According to HSE06, H interstitial in low-density amorphous InGaZnO₄ (5.24 g/cm³) (mean over 4 sites with 2 In around the site, Fermi level at the conduction band minimum, against ½H2) (remark: a learned potential made the glass; not checked against measurements) has a formation energy (charge -1, counting only the hydride at -1) of 0.95 eV.